DFT results

| compound | method | remark | result |
|---|---|---|---|
| Ti(CH<sub>3</sub>)F<sub>3</sub>* + H* → TiF<sub>3</sub>* + CH<sub>4</sub>* on γ-TiAl(110) (Al termination) | harmonic transition-state theory on rev-vdW-DF2 | this method missed its lab check on barriers; a much lower path may exist | log₁₀(k<sub>1</sub>/s⁻¹), forward step, per site with θ = 1 for each adsorbed reactant, T = 200 °C -1.0; log₁₀(k<sub>1</sub>/s⁻¹), forward step, per site with θ = 1 for each adsorbed reactant, T = 300 °C 1.6; log₁₀(k<sub>1</sub>/s⁻¹), forward step, per site with θ = 1 for each adsorbed reactant, T = 400 °C 3.4; log10 of the reverse reaction rate per site in s⁻¹ at unit coverages and 300 °C 3.8 |
| the reaction SiH3SiH2SiH2* → SiH2SiH2* + SiH3* on Si-terminated C54-TiSi2(111) | harmonic transition-state theory on r²SCAN+rVV10//rev-vdW-DF2 | the same calculation in rev-vdW-DF2 missed its lab check on barriers | log10 of the forward rate coefficient in s⁻¹ at 200 °C 7.9; log10 of the forward rate coefficient in s⁻¹ at 300 °C 8.7; log10 of the forward rate coefficient in s⁻¹ at 400 °C 9.2; log10 of the reverse reaction rate per site in s⁻¹ at unit coverages and 300 °C 7.8 |
| CNH_ads → NH_ads + C<sub>ads</sub> on Ni<sub>2</sub>Si(100) (δ phase, Ni surface termination, Miller indices for b < a < c) | harmonic transition-state theory on r²SCAN+rVV10//rev-vdW-DF2 | the same calculation in rev-vdW-DF2 missed its lab check on barriers | log10 of the forward rate coefficient in s⁻¹ at 200 °C -6.5; log10 of the forward rate coefficient in s⁻¹ at 300 °C -3.2; log10 of the forward rate coefficient in s⁻¹ at 400 °C -0.8; log10 of the reverse reaction rate per site in s⁻¹ at unit coverages and 300 °C 3.5 |
| reaction MoO2Cl2* + SiCl3* → MoO2Cl* + SiCl4* on Si-terminated hexagonal MoSi2(10-11) | harmonic transition-state theory on optB88-vdW//rev-vdW-DF2 | the same calculation in rev-vdW-DF2 missed its lab check on barriers; the surface itself rearranges; close to its periodic image, so may depend on the cell's size; only an estimate, as no saddle converged; further bonds break past the saddle | log₁₀(k<sub>1</sub>/s⁻¹), forward step, per site with θ = 1 for each adsorbed reactant, T = 200 °C 5.1; log₁₀(k<sub>1</sub>/s⁻¹), forward step, per site with θ = 1 for each adsorbed reactant, T = 300 °C 6.5; log₁₀(k<sub>1</sub>/s⁻¹), forward step, per site with θ = 1 for each adsorbed reactant, T = 400 °C 7.4; log10 of the reverse reaction rate per site in s⁻¹ at unit coverages and 300 °C 8.3 |
| CH<sub>3</sub>C(CH<sub>2</sub>)CH<sub>3</sub>* dissociation to CH<sub>3</sub>C(CH<sub>2</sub>)CH<sub>2</sub>* + H* at the (10-11) surface of ruthenium | harmonic transition-state theory on optB88-vdW//rev-vdW-DF2 | the same calculation in rev-vdW-DF2 missed its lab check on barriers | log10 of the forward rate coefficient in s⁻¹ at 200 °C 11.0; log10 of the forward rate coefficient in s⁻¹ at 300 °C 11.3; log10 of the forward rate coefficient in s⁻¹ at 400 °C 11.6; log10 of the reverse reaction rate per site in s⁻¹ at unit coverages and 300 °C 6.2; log10 of the reactive sticking probability at 300 °C 0.0 |
| surface step SiHOC(CF<sub>3</sub>)(CHC(CF<sub>3</sub>)(O))* → SiOC(CF<sub>3</sub>)(CHC(CF<sub>3</sub>)(O))* + H* on the Ir(111) surface | harmonic transition-state theory on RPBE//rev-vdW-DF2 | - | log10 of the forward rate coefficient in s⁻¹ at 200 °C 10.7; log10 of the forward rate coefficient in s⁻¹ at 300 °C 11.2; log10 of the forward rate coefficient in s⁻¹ at 400 °C 11.6; log10 of the reverse reaction rate per site in s⁻¹ at unit coverages and 300 °C 9.5 |
| dissociation of adsorbed BN into B and N adatoms on Si-terminated IrSi(011) (lattice constants b < a < c) | harmonic transition-state theory on optB88-vdW//rev-vdW-DF2 | the same calculation in rev-vdW-DF2 missed its lab check on barriers | log10 of the forward rate coefficient in s⁻¹ at 200 °C -16.9; log10 of the forward rate coefficient in s⁻¹ at 300 °C -11.7; log10 of the forward rate coefficient in s⁻¹ at 400 °C -8.0; log10 of the reverse reaction rate per site in s⁻¹ at unit coverages and 300 °C 7.9 |
| H<sub>2</sub>O(a) + O(a) → 2 OH(a) step on the CoSi(100) slab with both Co and Si in the terminating layer | harmonic transition-state theory on RPBE//rev-vdW-DF2 | a lower minimum lies just before the saddle | log₁₀(k<sub>1</sub>/s⁻¹), forward step, per site with θ = 1 for each adsorbed reactant, T = 200 °C 13.0; log₁₀(k<sub>1</sub>/s⁻¹), forward step, per site with θ = 1 for each adsorbed reactant, T = 300 °C 13.1; log₁₀(k<sub>1</sub>/s⁻¹), forward step, per site with θ = 1 for each adsorbed reactant, T = 400 °C 12.9 |